DFT results

LDA run on 5-layer stack of BN in Ab Bc Ca Ab Bc stacking, sites lettered from the bottom, anions in capitals (remark: not checked against measurements) finished: in-plane lattice constant held at the single-layer value = 2.489 Å, potential step ΔV (upper minus lower vacuum) = 594.2 mV, OOP 2D polarization (positive when pointing up) = 5.261 pC/m
r²SCAN run on monoclinic HfO2, tellurium on the oxygen site, on the O site with 4 Hf neighbours at a mean 2.20 Å, net spin 1 μB at charge +5 and 0 μB at charge +4, in a metastable form at charge +5 (remark: it has rearranged away from the named sites; one charge is never the lowest (negative U); an unsure charge correction; the host also self-traps holes; such barriers missed their lab check, and real ones can be far lower) finished: classical h⁺ capture barrier (CCD curve crossing, q_initial = +4) = 0.17 eV, Marcus activation energy for hole capture by the defect in charge state +4 = 0.17 eV